Simulation summary

At the r²SCAN+SOC level, Sr₃Pd₃Ga₂Sn in Imm2, no. 44 shows an electronic DOS in a window of about ±0.4 eV centered on the Fermi energy of 0.450 states/eV per atom.
At the PBEsol level, ZrPb in Cmcm, no. 63 shows an electronic DOS in a window of about ±0.2 eV centered on the Fermi energy of 0.570 states/eV per atom and a mean carrier speed at the Fermi energy of 3.190 10⁵ m/s.